Simulation summary

HfMoFe4 (space group P63mc) | DFT-PBEsol (remark: doubtful) | density of states within about 0.4 eV of the Fermi level: 1.284 states/eV per atom | spin polarisation near the Fermi level: 3.12 % | largest spin moment on one atom: 1.113 μB
PbSiGe2 (space group P-4m2) | DFT (LDA) | density of states within about 0.4 eV of the Fermi level: 0.124 states/eV per atom
InGa (space group Pm-3m), neutral In vacancy, 32-atom supercell | DFT-PBEsol (remark: doubtful) | density of states within about 0.4 eV of the Fermi level: 0.436 states/eV per atom
InMn2AlGe2 (space group P4mm) | DFT-PBE | density of states within about 0.4 eV of the Fermi level: 0.527 states/eV per atom | spin polarisation near the Fermi level: 4.24 % | largest spin moment on one atom: 2.268 μB
ScTaC2 (space group R-3m), Si incorporated on the C sublattice, sublattice concentration 1/14 | DFT-PBE | density of states within about 0.4 eV of the Fermi level: 0.194 states/eV per atom
tetragonal YBa2Cu3O6 | DFT (r2SCAN) | density of states within about 0.4 eV of the Fermi level: 0.227 states/eV per atom
HfTi3Si2Ge2 (space group Pm) | revTPSS (remark: doubtful: the average over energy may be far from the value at the Fermi level itself, and can even change the other way) | density of states within about 0.4 eV of the Fermi level: 0.459 states/eV per atom
YMn6Sn3SiGe2 (space group P-6m2) | DFT (r2SCAN) | density of states within about 0.4 eV of the Fermi level: 0.527 states/eV per atom | spin polarisation near the Fermi level: -13.32 % | largest spin moment on one atom: 2.618 μB
ZrTi3N4 (space group Pm-3m), neutral Zr vacancy, 32-atom supercell | LAK | density of states within about 0.4 eV of the Fermi level: 0.400 states/eV per atom
C15 ZrFe2 (space group Fd-3m) | DFT-PBEsol | density of states within about 0.4 eV of the Fermi level: 0.944 states/eV per atom | spin polarisation near the Fermi level: -13.81 % | largest spin moment on one atom: 1.739 μB [measured: ordered moment = 1.56 μB (MgCu2 type, for Fe)]
ScGaAl2P4 (space group P4/mmm), neutral Ga-on-Sc antisite defect, 32-atom simulation cell, +3% equibiaxial strain parallel to (001) | DFT-PBE | density of states within about 0.4 eV of the Fermi level: 0.310 states/eV per atom
PbGeSi (space group Cm) | DFT (LDA) | density of states within about 0.4 eV of the Fermi level: 0.131 states/eV per atom